Computed values

Formula; Space group; System; Functional; Remark; Result
triclinic SnAuPd3Ag; P1, no. 1; -; DFT-PBEsol; -; bulk modulus 163 GPa
monoclinic AlGa3NAs3; Pm, no. 6; -; optB88-vdW; doubtful: it includes the strain energy of another functional's geometry; formation energy -0.37 eV/atom
monoclinic Li4Sr3BaSb4; C2/m, no. 12; -; DFT-PBEsol; -; volume 28.0 Å³/atom
orthorhombic Co6TiZr2Sc3; Cmmm, no. 65; -1.2% biaxial strain parallel to (001); DFT-r2SCAN; doubtful; volume 15.3 Å³/atom
YZn2Al2; Fmmm; -; DFT (LDA); -; density of states within about 0.4 eV of the Fermi level 0.269 states/eV per atom
Sc2GeSe; C2/m; -; LAK; -; density of states within about 0.4 eV of the Fermi level 0.198 states/eV per atom
B33 PtHf; -; -; DFT (LDA); -; "density of states within about 0.2 eV of the Fermi level 0.435 states/eV per atom; mean Fermi velocity 4.578 10⁵ m/s"
trigonal Rb6OPo2; P-3m1, no. 164; -; DFT-PBEsol; -; computed smallest direct gap 1.130 eV